Cu5NiSn2 [Amm2]; DFT-PBE; calculated bandgap: 0.00 eV
NbTi4N5 [Immm]; vdW-DF2; calculated bandgap: 0.00 eV
InGa7P8 [P3m1]; PW91; calculated bandgap: 1.00 eV
VMgAsO6 [Cm], +1.5% uniaxial strain along [001]; PBE0; calculated bandgap: 4.60 eV
ordered Ge0.5Si0.5O2 [I4_1md]; HSE06@PBE; calculated bandgap: 4.59 eV
SnVO4 [Pnc2]; r2SCAN0; calculated bandgap: 3.35 eV
LuAlO3 (LuAP) [P6_3/mmc], -1.5% biaxial strain in the (10-10) plane, other dimensions held; DFT-PBE; calculated bandgap: 3.72 eV
ordered Si0.5Ge0.5 [Imm2]; DFT-HSE06; calculated bandgap: 1.12 eV [experiment: Si0.5Ge0.5 (alloy, amorphous): optical gap 1.45 eV (film, hydrogenated a-Si,Ge:H, about 50 at.% Ge, glow discharge, Tauc plot)]
WSe2 (tungsten diselenide), two-dimensional crystal; DFT-PBEsol; calculated bandgap: 1.67 eV
CuPt-ordered In0.5Ga0.5P, -3.6% biaxial strain in the (10-10) plane, other dimensions held; HSE06@PBE; calculated bandgap: 1.46 eV [experiment: unstrained In0.5Ga0.5P (CuPt-ordered, R3m): band gap 1.8 eV (298 K, approximate, spontaneously ordered sample)]
AlGaInP3 [Cm]; DFT-r2SCAN; calculated bandgap: 1.87 eV
ordered Hf0.25Ti0.75O2 [Cmmm]; PBE0; calculated bandgap: 4.13 eV